Computed values

MnPt2Fe [Pmmm, #47], -2% uniaxial strain along [010] by PBEsol => longest distance from Pt to its first shell of neighbours 2.772 Å, mean transverse strain 0.775 %
PtNi3GeSi3 [Pm], at 9 GPa by PBEsol => longest distance from Pt to its first shell of neighbours 2.762 Å, change in volume -4.460 %
NiPtCoMn [Pmmm, #47], +3% biaxial strain in the (001) plane by PBEsol => longest distance from Pt to its first shell of neighbours 2.621 Å
Ag2PtH2 [Immm, #71] by PBEsol => longest distance from Pt to its first shell of neighbours 1.681 Å
Pt3Ta2Se8 [Pbam], -2% biaxial strain in the (001) plane by PBEsol => longest distance from Pt to its first shell of neighbours 2.880 Å, strain normal to the (001) plane 0.526 %
orthorhombic PtSi, +1% uniaxial strain along [010] by PBEsol => longest distance from Pt to its first shell of neighbours 2.902 Å, mean transverse strain -0.338 %
Pt2Sn2S7Se [Cm, #8], -3% uniaxial strain along [100] by r2SCAN+D3(BJ) => longest distance from Pt to its first shell of neighbours 2.496 Å, mean transverse strain 0.937 %
Pt3MnO8 [C2/m, #12], +0.75% biaxial strain in the (001) plane by PBE => longest distance from Pt to its first shell of neighbours 2.043 Å, strain normal to the (001) plane -0.929 %
Pt4GeSi3 [Cmc21, #36], -0.5% biaxial strain in the (001) plane by r²SCAN => longest distance from Pt to its first shell of neighbours 3.014 Å, strain normal to the (001) plane 0.464 %
Ag2Pt3Ru5 [Cmmm, #65], +1.5% uniaxial strain along [100] by PBE => longest distance from Pt to its first shell of neighbours 2.806 Å, mean transverse strain -0.508 %
Sn2PtFe9 [Cmmm, #65], +2.4% uniaxial strain along [100] by PBEsol => longest distance from Pt to its first shell of neighbours 2.693 Å, mean transverse strain -0.769 %
Mo2PtAg [Pmm2], +1% uniaxial strain along [001] by PBE => longest distance from Pt to its first shell of neighbours 2.953 Å, mean transverse strain -0.245 %
ZrTiPt2Si4 [Pm], -1.5% biaxial strain in the (010) plane by PBE => longest distance from Pt to its first shell of neighbours 2.679 Å, strain normal to the (010) plane 1.665 %
Pt6Si5 [P21/m], -1% uniaxial strain along [010] by r²SCAN => longest distance from Pt to its first shell of neighbours 3.017 Å, mean transverse strain 0.338 %
PdPt3Mo2 [Pmm2, #25], +2% biaxial strain in the (001) plane by PBEsol => longest distance from Pt to its first shell of neighbours 2.824 Å, strain normal to the (001) plane -1.215 %
PtSn2TiS8 [P2/m, #10], -2.25% uniaxial strain along [100] by PBE+D3(BJ) => longest distance from Pt to its first shell of neighbours 2.399 Å, mean transverse strain 0.807 %
PdPtSi2 [Pmn21, #31] by PBEsol => longest distance from Pt to its first shell of neighbours 2.891 Å
PtCo3Fe2 [Cmmm, #65], +0.8% biaxial strain in the (100) plane by PBEsol => longest distance from Pt to its first shell of neighbours 2.859 Å, strain normal to the (100) plane -0.536 %
Cu5Pt [Cmmm, #65], +1% uniaxial strain along [001] by r²SCAN => longest distance from Pt to its first shell of neighbours 2.614 Å, mean transverse strain -0.392 %
Pt4Se7Te [Cm, #8], -1.6% biaxial strain in the (001) plane by r2SCAN+D3(BJ) => longest distance from Pt to its first shell of neighbours 2.645 Å, strain normal to the (001) plane 1.004 %
Ni5Pt [Pmmm, #47] by PBE => longest distance from Pt to its first shell of neighbours 2.630 Å
Ni2PtCoSi4 [Pm, #6], +0.8% uniaxial strain along [100] by PBE => longest distance from Pt to its first shell of neighbours 2.815 Å, mean transverse strain -0.309 %
NiPd2Pt5Si8 [Pm, #6], +2.4% uniaxial strain along [010] by PBE => longest distance from Pt to its first shell of neighbours 2.952 Å, mean transverse strain -0.778 %
Pt2Mn5Re [Amm2, #38], -0.8% uniaxial strain along [001] by PBEsol => longest distance from Pt to its first shell of neighbours 2.677 Å, mean transverse strain 0.204 %
PtVTe4 [P2/m, #10], at 8 GPa by PBEsol => longest distance from Pt to its first shell of neighbours 2.689 Å, change in volume -10.34 %
PtHfSe2Te2 [Pm, #6], -3% biaxial strain in the (100) plane by PBE+D3(BJ) => longest distance from Pt to its first shell of neighbours 2.776 Å, strain normal to the (100) plane 3.577 %
Al8CuPtIr2 [C222, #21], +1.2% uniaxial strain along [001] by PBEsol => longest distance from Pt to its first shell of neighbours 2.609 Å, mean transverse strain -0.386 %
Pt2GeSi [Pmc21, #26], +0.8% uniaxial strain along [100] by PBEsol => longest distance from Pt to its first shell of neighbours 2.942 Å, mean transverse strain -0.302 %
PtCo4Fe3 [Cmmm, #65], -2.4% uniaxial strain along [001] by PBEsol => longest distance from Pt to its first shell of neighbours 2.639 Å, mean transverse strain 1.046 %
Pt4SSe4Te3 [Cm], +2.4% biaxial strain in the (001) plane by r2SCAN+D3(BJ) => longest distance from Pt to its first shell of neighbours 2.677 Å, strain normal to the (001) plane -0.648 %
Pt3Cs2S2Se2 [Fmm2, #42], +2% biaxial strain in the (001) plane by PBEsol => longest distance from Pt to its first shell of neighbours 2.470 Å, strain normal to the (001) plane -2.237 %
NiPtGe2 [Pmn21, #31], -1% uniaxial strain along [010] by PBEsol => longest distance from Pt to its first shell of neighbours 2.894 Å, mean transverse strain 0.406 %